* α-phase Ga2O3 (R-3c) where Ce occupies 1.56% of the Ga sites, dopant density 6.5 × 10²⁰ cm⁻³, periodic array of neutral dopants, at the undoped r2SCAN lattice, no spin-orbit coupling: TASK on r2SCAN geometries (remark: not checked against measurements; dopant states pin the Fermi level, so the carrier count is an estimate) mean energy of the second-lowest majority-spin Ce f level in the conduction band (above the valence band edge) 6.05 eV, bottom of the second-lowest majority-spin Ce f level in the conduction band (above the valence band edge) 5.86 eV, top of the second-lowest majority-spin Ce f level in the conduction band (above the valence band edge) 6.21 eV, filling of the second-lowest majority-spin Ce f level in the conduction band 0.0 %, share on Ce of the second-lowest majority-spin Ce f level in the conduction band 90 %